Calculated properties

1. Ba5PdAu (C2/c): r2SCAN net μ_spin (SOC) 0.63 μB per formula unit
2. RhPd6Cu (P4/mmm): r2SCAN imaginary dielectric function ε2 (interband only) at 3 eV 10, imaginary dielectric function ε2 (interband only) at 5 eV 5.1
3. IrBe2 (Cmcm): r2SCAN plasma frequency 5.90 eV, r.m.s. Fermi speed 8.60 ×10⁵ m/s, ρ0λ product 12.6 ×10⁻¹⁶ Ω m², plasma frequency along the direction where it is lowest 4.57 eV, largest principal plasma frequency 7.91 eV, ρ0λ along the best axis 7.56 ×10⁻¹⁶ Ω m²
4. Y2Rh2O7 (Fd-3m): r2SCAN electric field gradient Vzz at Y -12.3 ×10²¹ V/m², EFG asymmetry (Y) 0.00, electric field gradient Vzz at Rh -7.55 ×10²¹ V/m², EFG asymmetry (Rh) 0.00